| formula | space group | theory | theoretical minimum direct energy gap [eV] |
|---|---|---|---|
| BiBaLi | Pnma | DFT-HSE06 | 0.91 |